Simulation summary

compound	symmetry	system	method	remark	E_surf [J m⁻²]
PtNiAl₂	#47	(110)-oriented surface, 4.2 Å film	LDA (VWN)	doubtful: it includes the strain energy of another functional's geometry	1.69
γ-TiCu	-	(001)-oriented surface, 11.8 Å film	PBEsol	doubtful: it includes the strain energy of another functional's geometry	2.73
Sn₂STe	#8	(010)-oriented surface, 6.4 Å film	r²SCAN	doubtful: it includes the strain energy of another functional's geometry	0.32
chalcopyrite AgInSe₂	-	(110)-oriented surface, 6.6 Å film	PBE	-	0.26